- amorphous In-Ga-Zn oxide (In:Ga:Zn = 1:1:4), O atom (bonded to 1 In and 3 Zn at 1.91 to 2.10 Å), defect-free, quenched sample 6: r2SCAN with semicore states (remark: such values missed their lab check; a learned potential made the glass) quadrupole coupling C_Q of ¹⁷O 3.53 MHz
- amorphous oxide with a metal composition of In:Ga:Zn = 1:4:1, O atom (bonded to 1 In, 1 Ga and 1 Zn at 1.86 to 2.20 Å), defect-free, quenched sample 3: LAK on r2SCAN geometries (remark: such values missed their lab check; a learned potential made the glass; the sign means little, as η is near 1) quadrupole coupling C_Q of ¹⁷O 4.74 MHz
- amorphous ternary oxide containing gallium and zinc in a mole ratio of 1 to 1, O atom (bonded to 2 Ga and 1 Zn at 1.84 to 1.97 Å) (the lower in coupling of 2 such), defect-free, quenched sample 3: r2SCAN with semicore states (remark: such values missed their lab check; a learned potential made the glass) quadrupole coupling C_Q of ¹⁷O 6.00 MHz
- amorphous oxide with a metal composition of In:Ga:Zn = 1:3:6, O atom (bonded to 2 In and 2 Zn at 1.97 to 2.37 Å), defect-free, quenched sample 6: r2SCAN with semicore states (remark: such values missed their lab check; a learned potential made the glass) quadrupole coupling C_Q of ¹⁷O -1.68 MHz
- amorphous ternary oxide containing indium and gallium in a mole ratio of 2 to 1, O atom (bonded to 2 In and 1 Ga; 2.98 Å from the defect) at an O vacancy holding two H (charge 0; as two H on metals; the missing O was bonded to 4 In; nearest metals In at 2.2 Å, In at 2.2 Å, In at 2.3 Å, In at 2.4 Å and Ga at 3.7 Å): LAK on r2SCAN geometries (remark: such values missed their lab check; a learned potential made the glass; the sign means little, as η is near 1) quadrupole coupling C_Q of ¹⁷O 4.01 MHz
- low-density a-InGaZnO4 (ρ = 5.24 g/cm³), O atom (bonded to 2 In and 1 Zn; to 2 In and 2 Zn without the defect; 2.39 Å from the defect) at an O vacancy with one H 4.2 Å away (charge -1; as H on metal; the missing O was bonded to 2 In and 1 Zn; the metals nearest to the vacant site are In at 1.6 Å, In at 1.8 Å, Zn at 2.2 Å, Zn at 2.6 Å and In at 3.4 Å): DFT-r2SCAN (remark: such values missed their lab check; a learned potential made the glass; metals trap two of the electrons, and in HSE06 such forms are almost never as stable as charge +1) quadrupole coupling C_Q of ¹⁷O 3.57 MHz, field-gradient asymmetry η 0.43
- amorphous oxide with a metal composition of In:Ga:Zn = 3:1:2, O atom (bonded to 4 In; to 3 In without the defect; 2.63 Å from the defect) at an O vacancy with one H 2.0 Å away (charge -1; as H on metal; the missing O was bonded to 3 In; the metals nearest to the vacant site are In at 1.7 Å, In at 1.7 Å, In at 2.2 Å, Ga at 3.6 Å and Ga at 3.6 Å): HSE06 on r2SCAN geometries (remark: such values missed their lab check; a learned potential made the glass; metals trap two of the electrons, and in HSE06 such forms are almost never as stable as charge +1) quadrupole coupling C_Q of ¹⁷O 3.57 MHz
- amorphous ternary oxide containing indium and zinc in a mole ratio of 2 to 1, O atom (neighbours Zn at 1.93 Å (which has 4 O), Zn at 2.07 Å (3 O), In at 2.16 Å (6 O), In at 2.41 Å (6 O); 3.54 Å from the defect) at an O vacancy (charge 0; the missing O was bonded to 1 In and 2 Zn; nearest metals Zn at 1.7 Å, In at 1.8 Å, Zn at 2.4 Å, In at 3.5 Å and In at 3.5 Å): HSE06 on r2SCAN geometries (remark: such values missed their lab check; a learned potential made the glass; includes a lasting rearrangement of the glass) quadrupole coupling C_Q of ¹⁷O -1.48 MHz, field-gradient asymmetry η 0.10
- amorphous ternary oxide containing gallium and zinc in a mole ratio of 2 to 1, O atom (bonded to 2 Ga and 1 Zn; 3.44 Å from the defect) at interstitial H (charge -1; as H on metal; nearest metals Ga at 1.5 Å, Zn at 2.2 Å, Ga at 2.7 Å, Ga at 3.2 Å and Zn at 3.7 Å): HSE06 on r2SCAN geometries (remark: such values missed their lab check; a learned potential made the glass; usually not the lowest form at this charge) quadrupole coupling C_Q of ¹⁷O 5.57 MHz
- amorphous In-Zn oxide (In:Zn = 5:1), O atom (bonded to 3 In and 1 Zn; 2.91 Å from the defect) at an O vacancy (charge +2; the missing O was bonded to 3 In; nearest metals In at 2.3 Å, In at 2.5 Å, In at 3.0 Å, In at 3.6 Å and In at 3.7 Å): LAK on r2SCAN geometries (remark: such values missed their lab check; a learned potential made the glass; includes a lasting rearrangement of the glass; the sign means little, as η is near 1) quadrupole coupling C_Q of ¹⁷O 1.89 MHz
- amorphous ternary oxide containing gallium and zinc in a mole ratio of 1 to 2, O atom (bonded to 1 Ga and 3 Zn; 2.91 Å from the defect) at an O vacancy holding one H (charge +1; as H on metal; the missing O was bonded to 1 Ga and 3 Zn; nearest metals Zn at 1.8 Å, Zn at 1.9 Å, Zn at 2.8 Å, Ga at 3.0 Å and Zn at 3.2 Å): DFT-r2SCAN (remark: such values missed their lab check; a learned potential made the glass; includes a lasting rearrangement of the glass; the sign means little, as η is near 1) quadrupole coupling C_Q of ¹⁷O 3.44 MHz, field-gradient asymmetry η 0.96
- amorphous oxide with a metal composition of In:Ga:Zn = 2:1:2, O atom (bonded to 3 In and 1 Ga; 3.98 Å from the defect) at interstitial H (charge +1; as a hydroxyl; nearest metals In at 2.5 Å, In at 2.5 Å, In at 2.7 Å, Zn at 3.0 Å and In at 3.3 Å): DFT-r2SCAN (remark: such values missed their lab check; a learned potential made the glass) quadrupole coupling C_Q of ¹⁷O 4.42 MHz, field-gradient asymmetry η 0.29
- Ga2O3 (amorphous), O atom (bonded to 3 Ga; 2.66 Å from the defect) at an O vacancy with one H 2.4 Å away (charge -1; as H on metal; the missing O was bonded to 4 Ga; the metals nearest to the vacant site are Ga at 1.2 Å, Ga at 1.5 Å, Ga at 3.2 Å, Ga at 3.4 Å and Ga at 3.4 Å): LAK on r2SCAN geometries (remark: such values missed their lab check; a learned potential made the glass; metals trap two of the electrons) quadrupole coupling C_Q of ¹⁷O 5.93 MHz
- amorphous Ga-Zn oxide (Ga:Zn = 5:1), O atom (bonded to 3 Ga at 1.86 to 1.93 Å), defect-free, quenched sample 3: LAK on r2SCAN geometries (remark: such values missed their lab check; a learned potential made the glass) quadrupole coupling C_Q of ¹⁷O 5.32 MHz
- amorphous oxide with a metal composition of In:Ga:Zn = 1:3:2, O atom (bonded to 2 Ga and 1 Zn; 3.46 Å from the defect) at an O vacancy with one H 3.8 Å away (charge -1; as H on metal; the missing O was bonded to 3 Ga; the metals nearest to the vacant site are Ga at 1.4 Å, In at 2.1 Å, Zn at 2.4 Å, Ga at 3.3 Å and Ga at 3.4 Å): LAK on r2SCAN geometries (remark: such values missed their lab check; a learned potential made the glass; metals trap two of the electrons, and in HSE06 such forms are almost never as stable as charge +1) quadrupole coupling C_Q of ¹⁷O 5.14 MHz
- amorphous oxide with a metal composition of In:Ga:Zn = 4:1:1, O atom (bonded to 2 In and 1 Ga; 3.20 Å from the defect) at an O vacancy (charge 0; the missing O was bonded to 3 In; nearest metals In at 1.7 Å, In at 2.1 Å, In at 2.5 Å, In at 3.1 Å and In at 3.1 Å): DFT-r2SCAN (remark: such values missed their lab check; a learned potential made the glass; it may ionize in a larger cell) quadrupole coupling C_Q of ¹⁷O 4.68 MHz, field-gradient asymmetry η 0.74
- amorphous In2O3, O atom (bonded to 4 In at 2.12 to 2.27 Å), defect-free, quenched sample 5: LAK on r2SCAN geometries (remark: such values missed their lab check; a learned potential made the glass) quadrupole coupling C_Q of ¹⁷O -1.33 MHz
- amorphous oxide with a metal composition of In:Ga:Zn = 5:1:6, O atom (bonded to 1 In and 3 Zn; 3.21 Å from the defect) at interstitial H (charge -1; as a hydroxyl; nearest metals Zn at 2.6 Å, In at 2.7 Å, Ga at 2.8 Å, Zn at 2.8 Å and In at 2.8 Å): HSE06 on r2SCAN geometries (remark: such values missed their lab check; a learned potential made the glass; it may ionize in a larger cell; metals trap two of the electrons, and in HSE06 such forms are almost never as stable as charge +1; the sign means little, as η is near 1) quadrupole coupling C_Q of ¹⁷O 2.57 MHz
- amorphous ternary oxide containing indium and gallium in a mole ratio of 1 to 1, O atom (bonded to 1 In and 2 Ga; 3.16 Å from the defect) at interstitial H (charge +1; as a hydroxyl; nearest metals In at 2.4 Å, Ga at 2.4 Å, Ga at 2.5 Å, In at 2.6 Å and In at 3.8 Å): LAK on r2SCAN geometries (remark: such values missed their lab check; a learned potential made the glass) quadrupole coupling C_Q of ¹⁷O 3.57 MHz
- amorphous oxide with a metal composition of In:Ga:Zn = 1:1:2, O atom (bonded to 3 In and 1 Ga at 1.92 to 2.20 Å), defect-free, quenched sample 7: LAK on r2SCAN geometries (remark: such values missed their lab check; a learned potential made the glass) quadrupole coupling C_Q of ¹⁷O -2.42 MHz
- amorphous ternary oxide containing indium and gallium in a mole ratio of 1 to 2, O atom (bonded to 2 In and 1 Ga; 2.34 Å from the defect) at an O vacancy holding one H (charge -1; as H on metal; the missing O was bonded to 1 In and 2 Ga; nearest metals Ga at 1.5 Å, In at 1.6 Å, Ga at 2.3 Å, Ga at 3.3 Å and In at 3.4 Å): LAK on r2SCAN geometries (remark: such values missed their lab check; a learned potential made the glass; metals trap two of the electrons, and in HSE06 such forms are almost never as stable as charge +1) quadrupole coupling C_Q of ¹⁷O 4.91 MHz
- amorphous Ga-Zn oxide (Ga:Zn = 1:5), O atom (bonded to 4 Zn at 1.93 to 2.08 Å), defect-free, quenched sample 7: LAK on r2SCAN geometries (remark: such values missed their lab check; a learned potential made the glass) quadrupole coupling C_Q of ¹⁷O 3.79 MHz
- amorphous ternary oxide containing indium and zinc in a mole ratio of 1 to 1, O atom (bonded to 3 In; 3.19 Å from the defect) at interstitial H (charge -1; as a hydroxyl; nearest metals Zn at 2.3 Å, Zn at 2.5 Å, In at 2.8 Å, Zn at 3.3 Å and In at 3.3 Å): HSE06 on r2SCAN geometries (remark: such values missed their lab check; a learned potential made the glass; it may ionize in a larger cell; metals trap two of the electrons, and in HSE06 such forms are almost never as stable as charge +1) quadrupole coupling C_Q of ¹⁷O 5.61 MHz
- amorphous In-Ga-Zn oxide (In:Ga:Zn = 3:2:1), O atom (bonded to 3 In and 1 Ga at 1.86 to 2.32 Å), defect-free, quenched sample 6: r2SCAN with semicore states (remark: such values missed their lab check; a learned potential made the glass) quadrupole coupling C_Q of ¹⁷O -3.59 MHz